* Cu2O(100) model of the Cu native oxide, with 5.6 bridging OH sites per nm², reaction [C4H9S]* + Ru(tmm)(CO)3 → [C4H9S]Ru(tmm)(CO)2* + CO (Ru(tmm)(CO)3 = tricarbonyl(trimethylenemethane)ruthenium) at a full inhibitor layer of butanethiol (bound by BuSH + OH* → C4H9S* + H2O; 5.6 per nm²), less one molecule per cell,, lateral cell area 1.43 nm², under 10 Pa of gas: transition-state theory on HSE06-D3(BJ)//r2SCAN+rVV10 (remark: not checked against measurements; from a constrained structure, not a true saddle; the final products' energy is unknown; with estimated vibrations) lg(r_net / s⁻¹) per site, competing pathways excluded, T = 150 °C -48.8, lg(r_net / s⁻¹) per site, competing pathways excluded, T = 250 °C -39.7, lg(r_net / s⁻¹) per site, competing pathways excluded, T = 350 °C -33.5
* bare Cu(111) surface, reaction 2 CH3S* → (CH3S)2 at a full inhibitor layer of methanethiol (bound by MeSH → CH3S* + ½ H2; 6.1 per nm²), cell footprint 1.48 nm²: transition-state theory on r2SCAN+rVV10 (remark: this method missed its lab check on layers' densities and losses; with estimated vibrations) lg(r_net / s⁻¹) per site, competing pathways excluded, T = 150 °C -15.2, lg(r_net / s⁻¹) per site, competing pathways excluded, T = 250 °C -8.9, lg(r_net / s⁻¹) per site, competing pathways excluded, T = 350 °C -4.8, lg(r_net / s⁻¹) per site, competing pathways excluded, T = 450 °C -1.8
* amorphous SiO2 with 4.1×10¹⁴ OH/cm², reaction C3H9Si* + H2 → C3H10Si + H* at a full inhibitor layer of (dimethylamino)trimethylsilane (bound by SiMe3(NMe2) + H* → SiC3H9* + C2H7N; 2.8 per nm²), lateral cell area 1.45 nm², under 10 Pa of gas: transition-state theory on HSE06-D3(BJ)//r2SCAN+rVV10 (remark: r2SCAN+rVV10 missed its lab check on layers' densities and losses; one patch of a glass that a learned potential made; the loss may only thin the layer; the slab has a lower form) lg(r_net / s⁻¹) per site, competing pathways excluded, T = 150 °C -26.7, lg(r_net / s⁻¹) per site, competing pathways excluded, T = 250 °C -21.1, lg(r_net / s⁻¹) per site, competing pathways excluded, T = 350 °C -17.2, lg(r_net / s⁻¹) per site, competing pathways excluded, T = 450 °C -14.4
* bare TiN(100), reaction Ru(tmm)(CO)3 → Ru(tmm)(CO)2* + CO* (Ru(tmm)(CO)3 = tricarbonyl(trimethylenemethane)ruthenium) at a full inhibitor layer of hexanethiol (bound by HexSH → C6H13S* + ½ H2; 5.6 per nm²), 1.78 nm² cell, gas at 10 Pa: transition-state theory on optB88-vdW//r2SCAN+rVV10 (remark: not checked against measurements; from a constrained structure, not a true saddle; its electronic state is in doubt; other bonds change too; the final products' energy is unknown; with estimated vibrations) lg(r_net / s⁻¹) per site, competing pathways excluded, T = 150 °C -84.7, lg(r_net / s⁻¹) per site, competing pathways excluded, T = 250 °C -68.9, lg(r_net / s⁻¹) per site, competing pathways excluded, T = 350 °C -58.2
* amorphous Si3N4 with 4.3×10¹⁴ cm⁻² NH2 and 4.3×10¹⁴ cm⁻² NH, reaction N-H* + Ru(C6H6)(chd) → N-Ru(C6H6)(chd·H)* (Ru(C6H6)(chd) = (benzene)(1,3-cyclohexadiene)ruthenium) at a full inhibitor layer of acetylacetone (enol) (bound by Hacac + NH2* → C5H7O2* + NH3; 3.4 per nm²), less one molecule per cell,, lateral cell area 1.16 nm², under 10 Pa of gas: transition-state theory on r2SCAN+rVV10 (remark: not checked against measurements; a spectator ligand has slipped on or left its metal; an unconfirmed saddle; its edge-sharing tetrahedra may be unusually reactive; one patch of a glass that a learned potential made; the product can fall back, so it assumes a further step that takes 1 s; the slab has a lower form; with estimated vibrations) lg(r_net / s⁻¹) per site, competing pathways excluded, T = 150 °C -30.8, lg(r_net / s⁻¹) per site, competing pathways excluded, T = 250 °C -27.8, lg(r_net / s⁻¹) per site, competing pathways excluded, T = 350 °C -25.8
* amorphous HfO2 with 6.7×10¹⁴ OH/cm², reaction MoCl5 → MoCl4* + Cl* at a full inhibitor layer of aniline (bound by aniline + OH* → C6H6N* + H2O; 4.2 per nm²), less one molecule per cell,, lateral cell area 1.19 nm², under 10 Pa of gas: transition-state theory on HSE06-D3(BJ)//r2SCAN+rVV10 (remark: not checked against measurements; from a constrained structure, not a true saddle; in the adsorbed product the ligand only bridges to the surface; one patch of a glass that a learned potential made; the product can fall back, so it assumes a further step that takes 1 s; with estimated vibrations) lg(r_net / s⁻¹) per site, competing pathways excluded, T = 250 °C -3.8, lg(r_net / s⁻¹) per site, competing pathways excluded, T = 400 °C -3.4, lg(r_net / s⁻¹) per site, competing pathways excluded, T = 550 °C -5.2
* amorphous WO3 slab with a surface OH density of 4.1 per nm², modeling the native oxide on tungsten, reaction [C4H9S]* + MoO2Cl2 → Cl* + [C4H9S]MoO2Cl at a full inhibitor layer of butanethiol (bound by BuSH + OH* → C4H9S* + H2O; 4.1 per nm²), lateral cell area 1.46 nm², under 10 Pa of gas: transition-state theory on optB88-vdW//r2SCAN+rVV10 (remark: not checked against measurements; from a constrained structure, not a true saddle; one patch of a glass that a learned potential made; the separated products may be too high; with estimated vibrations) lg(r_net / s⁻¹) per site, competing pathways excluded, T = 250 °C -8.0, lg(r_net / s⁻¹) per site, competing pathways excluded, T = 400 °C -6.4, lg(r_net / s⁻¹) per site, competing pathways excluded, T = 550 °C -5.3
* bare Ru(0001) surface, reaction Ru(tmm)(CO)3 → Ru(tmm)(CO)2* + CO* (Ru(tmm)(CO)3 = tricarbonyl(trimethylenemethane)ruthenium) at a full inhibitor layer of methanethiol (bound by MeSH → CH3S* + ½ H2; 6.3 per nm²), lateral cell area 1.57 nm², under 10 Pa of gas: transition-state theory on r2SCAN+rVV10 (remark: not checked against measurements; a spectator ligand has slipped on or left its metal; from a constrained structure, not a true saddle; the inhibitors move aside, over an unknown barrier; the product can fall back, so it assumes a further step that takes 1 s; the top may be a constrained point on the way into the layer; with estimated vibrations) lg(r_net / s⁻¹) per site, competing pathways excluded, T = 150 °C -15.7, lg(r_net / s⁻¹) per site, competing pathways excluded, T = 250 °C -13.1, lg(r_net / s⁻¹) per site, competing pathways excluded, T = 350 °C -12.8
* amorphous Al2O3 with 7.2 OH per nm², reaction PH2(tBu) → PH(tBu)* + H* (PH2(tBu) = (tert-butyl)phosphine), 1.11 nm² cell, gas at 10 Pa: transition-state theory on r2SCAN+rVV10 (remark: this method missed its lab check on sticking probabilities; one patch of a glass that a learned potential made; the product can fall back, so it assumes a further step that takes 1 s; the slab has a lower form; with estimated vibrations) lg(r_net / s⁻¹) per site, competing pathways excluded, T = 150 °C -30.3, lg(r_net / s⁻¹) per site, competing pathways excluded, T = 250 °C -27.0, lg(r_net / s⁻¹) per site, competing pathways excluded, T = 350 °C -24.8, lg(r_net / s⁻¹) per site, competing pathways excluded, T = 450 °C -23.2
* bare Mo(110) surface, reaction MoOF4 → MoF4* + O* at a full inhibitor layer of aniline (bound by aniline → C6H6N* + ½ H2; 2.6 per nm²), lateral cell area 1.54 nm², under 10 Pa of gas: transition-state theory on optB88-vdW//r2SCAN+rVV10 (remark: not checked against measurements; an unconfirmed saddle; each molecule is taken to wait as the bound ion; its electronic state is in doubt; the adsorbed precursor is ionized, so this holds only at about one per cell; the product can fall back, so it assumes a further step that takes 1 s; with estimated vibrations) lg(r_net / s⁻¹) per site, competing pathways excluded, T = 250 °C -5.9, lg(r_net / s⁻¹) per site, competing pathways excluded, T = 400 °C -5.3, lg(r_net / s⁻¹) per site, competing pathways excluded, T = 550 °C -6.6
* clean C54-TiSi2(001) surface, reaction Ru(tmm)(CO)3 → Ru(CO)3* + tmm* (Ru(tmm)(CO)3 = tricarbonyl(trimethylenemethane)ruthenium) at a full inhibitor layer of aniline (bound by aniline → C6H6N* + H*; 4.5 per nm²), lateral cell area 1.57 nm², under 10 Pa of gas: transition-state theory on r2SCAN+rVV10 (remark: not checked against measurements; from a constrained structure, not a true saddle; the final products' energy is unknown; the inhibitors move aside, over an unknown barrier; the slab has a lower form; with estimated vibrations) lg(r_net / s⁻¹) per site, competing pathways excluded, T = 150 °C -44.0, lg(r_net / s⁻¹) per site, competing pathways excluded, T = 250 °C -36.0, lg(r_net / s⁻¹) per site, competing pathways excluded, T = 350 °C -30.6
* bare W(110), reaction Hf(NMe2)4 → Hf(NMe2)3* + NMe2* (Hf(NMe2)4 = tetrakis(dimethylamido)hafnium) at a full inhibitor layer of 3-hexyne (bound by hexyne → C6H9* + ½ H2; 3.4 per nm²), 1.48 nm² cell, gas at 10 Pa: transition-state theory on r2SCAN+rVV10 (remark: not checked against measurements; from a constrained structure, not a true saddle; the final products' energy is unknown; with estimated vibrations) lg(r_net / s⁻¹) per site, competing pathways excluded, T = 150 °C -41.2, lg(r_net / s⁻¹) per site, competing pathways excluded, T = 250 °C -34.7, lg(r_net / s⁻¹) per site, competing pathways excluded, T = 350 °C -30.2
* hydroxylated monoclinic ZrO2(-111), with 4.5 bridging OH per nm², reaction C4H12NOSi* + H* → C4H13NOSi at a full inhibitor layer of bis(dimethylamino)dimethylsilane (bound by SiMe2(NMe2)2 + H* → SiC4H12N* + C2H7N; 2.3 per nm²), 1.33 nm² cell: transition-state theory on HSE06-D3(BJ)//r2SCAN+rVV10 (remark: r2SCAN+rVV10 missed its lab check on layers' densities and losses) lg(r_net / s⁻¹) per site, competing pathways excluded, T = 150 °C -10.2, lg(r_net / s⁻¹) per site, competing pathways excluded, T = 250 °C -4.3, lg(r_net / s⁻¹) per site, competing pathways excluded, T = 350 °C -0.3, lg(r_net / s⁻¹) per site, competing pathways excluded, T = 450 °C 2.5
* OH/H-terminated Si(100)-(2×1) (one of each per dimer, all OH on the same side of the dimer row), reaction O-H* + Ru(EtCp)2 → O-Ru(EtCp)* + EtCpH (Ru(EtCp)2 = bis(ethylcyclopentadienyl)ruthenium) at a full inhibitor layer of (dimethylamino)trimethylsilane (bound by SiMe3(NMe2) + H* → SiC3H9* + C2H7N; 3.4 per nm²), less one molecule per cell,, lateral cell area 1.18 nm², under 10 Pa of gas: transition-state theory on r2SCAN+rVV10 (remark: not checked against measurements; a higher saddle may lie on the way; a spectator ligand has slipped on or left its metal; an unconfirmed saddle; the separated products may be too high; with estimated vibrations) lg(r_net / s⁻¹) per site, competing pathways excluded, T = 150 °C -39.1, lg(r_net / s⁻¹) per site, competing pathways excluded, T = 250 °C -32.3, lg(r_net / s⁻¹) per site, competing pathways excluded, T = 350 °C -27.6